Calculated properties

compound  symmetry  system  functional  heat of solution of O on C's site [eV]  heat of solution of O on C's site at saturation [eV]  change of volume by one atom of O on C's site [Å³]
Zr4Al2C5  P-3m1  dilute O dopant  r2SCAN  -4.48  0.91  -3.6
Sc2C  P-3m1  dilute O dopant  r2SCAN  -6.86  0.13  -7.7